Computed values

Q: What does r2SCAN+rVV10 give for the (113) surface of Ag2CdSiTe2Se2 (space group Fmm2) (ending in Te over Si, from the bulk band edges)?
A: The IP is 5.02 eV.

Q: What does r2SCAN give for monoclinic WYN<sub>3</sub> (110) (space group C2/c) (terminated by a half layer of N, with Y beneath, from the bulk band edges)?
A: The CBM depth below vacuum is 3.30 eV.